Simulation summary

Q: What does r2SCAN+rVV10 give for Fe_Cu (next to 3 Ag and 9 Cu) in Ag3Cu2 (R-3m) (site fraction 1/16)?
A: The density of states within about 0.4 eV of the Fermi level is 0.309 states/eV per atom, the spin polarisation near the Fermi level is -10.44 %, the net spin moment of the cell is 2.889 μB and the largest spin moment on one atom is 3.092 μB.

Task: estimate the r²SCAN result for AlInGa6As2Sb6 (Cm).
Answer: density of states within about 0.4 eV of the Fermi level 0.047 states/eV per atom and energy of mixing from InGa3AsSb3 and AlGa3AsSb3 in the P3m1 structure -0.424 meV/atom

Task: estimate the LDA result for beta-CoGa.
Answer: density of states within about 0.4 eV of the Fermi level 0.631 states/eV per atom

Task: estimate the PBEsol result for Ca2Mg6Y (P6/mmm).
Answer: density of states within about 0.4 eV of the Fermi level 0.834 states/eV per atom

Task: estimate the r²SCAN result for Ta_Nb (15-fold site) in Nb6Zn7 (R-3m) (site fraction 1/24).
Answer: density of states within about 0.4 eV of the Fermi level 0.601 states/eV per atom

Q: What does r²SCAN give for S_O in Sc3PdO (Cmcm) (site fraction 1/6)?
A: The density of states within about 0.4 eV of the Fermi level is 0.767 states/eV per atom.

Q: What does WC give for neutral Ge_Rh in CaRhGe2 (C2/m) (32-atom simulation cell)?
A: The density of states within about 0.4 eV of the Fermi level is 0.415 states/eV per atom.

Q: What does HSE06 give for Ca8Mg2Rh (C2/m)?
A: The density of states within about 0.4 eV of the Fermi level is 0.740 states/eV per atom.